Calculations on one Rh adatom on free-standing monolayer 1T-PtSe2 with one Pt vacancy with RPBE on r²SCAN+rVV10 geometries (remark: the same calculation in r2SCAN+rVV10 missed its lab check; may not be converged) yield an energy at the penetration transition state, referenced to the free atom of -2.42 eV and an ETS for penetration vs. adatom on the pristine sheet of 0.07 eV.

Calculations on a Ga atom (bonded to 4 O; 3.63 Å from the defect) at interstitial H (charge -1; as H on metal; nearest metals Ga at 1.6 Å, Zn at 3.1 Å, Zn at 3.2 Å, Ga at 3.2 Å and Zn at 3.3 Å) in low-density a-InGaZnO4 (ρ = 5.24 g/cm³) with HSE06 on r²SCAN geometries (remark: such values missed their lab check; a learned potential made the glass; usually not the lowest form at this charge) yield a gallium-71 quadrupolar coupling C_Q of 18.7 MHz.